Simulation summary

When La4GePSe2 (space group P2/m) is calculated with r2SCAN+rVV10, the shear modulus is 41.5 GPa, the Young's modulus E is 104 GPa, the ν is 0.25, the density is 5.89 g/cm3, the B is 70.6 GPa and the universal elastic anisotropy (A_U) is 1.1.